DFT results

- borophosphosilicate glass with a 3:2:14 molar ratio of boron to phosphorus to silicon (model composition Si28B6P4O75), reaction B-O + HBr → B-Br + H-O of one molecule with one B-O bond, at the bond with the lowest transition state found: rev-vdW-DF2 on r2SCAN+rVV10 geometries (remark: barely checked against measurements; the glass is a bond-switching model; probably about 0.2 eV too low, to judge by coupled cluster on molecules; the attacked bond doesn't fully break) E_act with respect to the molecule's most favorable state next to the bond 1.09 eV
- clean AlN(10-10) surface, N atom (in C9H24HfN3; bonded to 2 C and Hf) of reacted Hf(NEtMe)4 (split into C9H24HfN3 (on Al and N) and C3H8N (on Al)), coverage 0.59 per nm²: PBEsol ΔSCF on r2SCAN+rVV10 geometries (remark: not checked against measurements; other products may be lower) N 1s binding energy shift vs. N bound to 2 C and Hf in gaseous TEMAH 0.14 eV
- hydroxylated m-ZrO2(-111) slab with 4.5 bridge-bonded OH per nm² of surface, Ga atom (bonded to 3 C, and to O of the surface) of intact adsorbed GaEt3, coverage 0.75 per nm²: PBEsol ΔSCF on r2SCAN+rVV10 geometries (remark: not checked against measurements; a bond of the surface opens) ΔBE Ga 2p3/2 vs. isolated GaEt3 molecule (Ga bonded to 3 C) -2.15 eV
- 4-hydroxypent-3-en-2-one (acetylacetone enol) adsorbed on the bare InAs (110) facet, coverage 0.64 per nm², intact: HSE06-D3//r2SCAN+rVV10 (remark: the same calculation in r2SCAN+rVV10 missed its lab check) energy of adsorption, negative when adsorption is favorable -1.10 eV
- (0001) face of β-Si3N4 bearing 6.0 NH2 and 6.0 NH per 100 Å², reaction N-Si(SiCl3)Cl2* + NH2 → N-Si(SiCl3)Cl(NH2)* + Cl (ligand's substitution by a radical; following N-H* + Si2Cl6 → N-Si(SiCl3)Cl2* + HCl; the grafted Si is bonded to one NH of the surface; SiCl3 = trichlorosilyl), 1.50 nm² cell: transition-state theory on r2SCAN+rVV10 (remark: not checked against measurements; a barrierless path may exist) log10(r/s⁻¹) per free site from the gas at 1 Torr and 300 °C -0.3, log10(r/s⁻¹) per free site from the gas at 1 Torr and 400 °C 0.1, lg k (k in s⁻¹) from the initial state at 100 °C 5.6, lg k (k in s⁻¹) from the initial state at 200 °C 6.9, lg k (k in s⁻¹) from the initial state at 300 °C 7.6
- monoclinic HfO2 (space group #14), tin–tantalum defect pair (Sn_Hf–Ta_Hf), net spin 1 μB at charge -2 and 2 μB at charge -3: r2SCAN (remark: the pair isn't bound at some charges; one charge would lose its carrier to a band; such energies were too low in their lab check) vertical excitation energy from the defect level to the CBM, initial charge state -3 0.58 eV
- V_O defect in the vicinity of the polar-face 4H-SiC/nitrided SiO2 interface, 0.6 Å into the amorphous SiO2 from interface 2, the C face, (000-1), of 4H-SiC against nitrided SiO2, total charge 0, reaction: Si-C + H2 → Si-H + H-C: r2SCAN + harmonic transition-state theory (remark: one path at one site in one model; may include a change elsewhere in the stack; only H's modes are counted; no tunnelling; not checked against measurements) ratio of reverse rate constants for H and D, kr(H)/kr(D), at 125 °C 3.1, ratio of reverse rate constants for H and D, kr(H)/kr(D), at 400 °C 2.1
- surface dissociation step H2(ad) → 2 H(ad) on ruthenium(0001) with a pre-existing chlorine coverage of 6.9 atoms per nm², 1.02 nm² cell: harmonic transition-state theory on RPBE//rev-vdW-DF2 log10 kf(200 °C) in s⁻¹ 5.9, log10 kf(300 °C) in s⁻¹ 6.6, log10 kf(400 °C) in s⁻¹ 7.0, log10(k_rev/s⁻¹) at 300 °C, per site at unit coverages 8.5
- the reaction Si3H8* → SiH3SiH2SiH2* + H* on Si/Ti-terminated Ti5Si3(0001): optB88-vdW//rev-vdW-DF2 (remark: the same calculation in rev-vdW-DF2 missed its lab check; the program warned about an electronic state; it probably has a faster way to split) barrier height from the adsorbed reactant to the transition state 0.29 eV, transition-state energy relative to the gas-phase reactant -2.24 eV
- a single Ru adatom on Cu(111) with Ru in a quarter of its top layer: PBEsol (remark: the same calculation in r2SCAN+rVV10 missed its lab check on metal adatoms; the adatom is metastable, as it's lower once it enters or rearranges the surface; functionals disagree on its spin; the added element's arrangement is assumed) adsorption energy relative to the free atom (negative = bound) -5.104 eV
- low-cristobalite SiO2(101) (single-silanol coverage: 4.9 nm⁻²), band of the antisymmetric N-C stretch of CH3 bonded to N (the higher in wavenumber of 2 such; 2 modes per cell) at the reacting site after the step O-H* + HfCp(NMe2)3 → O-Hf(NMe2)3* + CpH, 1.6 nm² cell: PBEsol (remark: such values missed their lab check in r2SCAN+rVV10; the product may have lower forms) intensity-weighted ⟨ν̃_harm⟩ 1174 1/cm
- HfF4(-111), reaction Hf(OCH3)* + 3 F* → Hf vacancy + HfF3(OCH3)(g) at a top Hf atom (originally bonded to 6 F), 1.78 nm² cell: RPBE//r2SCAN+rVV10 (remark: not checked against measurements) desorption energy of the etching product 1.32 eV
- Rh(acac)(CO)2* = Rh(acac)(CO)* + CO* on O-covered Rh(211), 7.9 O per nm², 1.78 nm² cell, acac: acetylacetonate: harmonic transition-state theory on rev-vdW-DF2 (remark: this method missed its lab check on clean surfaces' barriers; may be too fast, as any rise to the separated fragments isn't counted) log10 of the reactive sticking coefficient at 300 °C, neglecting site blocking by the layer -1.0
- single W atom on freestanding pristine monolayer 1T-PtS2: RPBE on r2SCAN+rVV10 geometries (remark: not checked against measurements; assumes that the spin changes freely; at its deepest site the atom has taken the place of one Pt, which it pushed off) permeation barrier across the sheet, referenced to the lowest-energy site 2.01 eV
- cubic W (space group #229), Ge substituting for W at a ⟨100⟩ edge dislocation, Burgers vector ⟨100⟩, line along ⟨011⟩, glide plane (011), one defect per 8.9 Å of line: PBEsol nearest-neighbor distance of Ge in the bulk 2.75 Å, Löwdin charge of Ge in the bulk -0.43 e
- clean GaAs(110) surface, surface As atom (bonded to H and 3 Ga; 0.4 Å below the adsorbate-free surface's top heavy atom) beside the adsorbed product of the step H2O → OH* + H* (H2O dissociates at a bond to H), coverage 0.74 per nm²: r2SCAN+rVV10 (remark: the product may have lower forms) d_As-H 1.51 Å, minimum bond distance r_min(As–Ga) 2.43 Å, maximum bond distance r_max(As–Ga) 2.57 Å